Crystal; Space group; System; Functional; Volume [Å³ per atom]
orthorhombic PtNiCoFe; Pmmm; -; EAM (force field); 11.7
orthorhombic CuBiO₄; Cmmm; +0.5% biaxial strain in the (001) plane; PET-OMat-S (machine-learned potential); 12.4